Crystal  Symmetry  System  experimental value  Theory  Result
CuGaSnSe4  I-4  -  -  r²SCAN  electronic dielectric permittivity εel (r2SCAN meta-GGA) 9.21
CrHfN2  R-3m  -  -  r²SCAN  largest site-resolved magnetic moment 2.08 μB; spontaneous magnetization 0.59 T; absolute DOS spin polarization at EF 65 %; energy of the lowest non-ferromagnetic order relative to the ferromagnetic state 52 meV per magnetic atom
SrZnAl  P63/mmc  -  -  r²SCAN  formation energy -0.24 eV atom⁻¹
NaLa3Fe4O12  I4/mmm  -  -  r²SCAN  magnetization M 0.00 Bohr magnetons per atom
LiCl  P63/mmc  spin-unpolarized  LiCl (Fm-3m): cohesive energy 162.6 kcal/mol, or 3.526 eV per atom (298 K); LiCl (rock salt, Fm-3m): density 2.068 g/cm³ (295 K, X-ray density)  r²SCAN  density ρ 2.04 g/cm^3; cohesive energy per atom 3.45 eV atom⁻¹
CsMn2AsS  I4mm  -  -  r²SCAN+rVV10  density ρ 4.68 g/cm^3; energy above the lowest-energy combination of other phases -35 meV per atom; cohesive energy per atom 3.74 eV atom⁻¹
Mg3(BO3)(OH)3  P63/m  -  -  r²SCAN+rVV10  computed Eg^dir 4.07 eV
La2Sc3Ta4N11  C2/m  -  -  GGA-PBE  average volume per atom 12.3 Å^3/atom
LaGaN2  P21/c  -  -  GGA-PBE  density ρ 6.35 g/cm^3; cohesive energy per atom 5.14 eV atom⁻¹
Co2FeSbO6  R3  -  -  r²SCAN+U  magnetization M 0.00 Bohr magnetons per atom
Cs12Fe2Mo4O21  P1  -  -  r²SCAN+U  largest site-resolved magnetic moment 3.49 μB; spontaneous magnetization 0.00 T; energy of the lowest non-ferromagnetic order relative to the ferromagnetic state -185 meV per magnetic atom
Li2LuScO4  P2/c  -  -  r²SCAN  magnetization M 0.00 Bohr magnetons per atom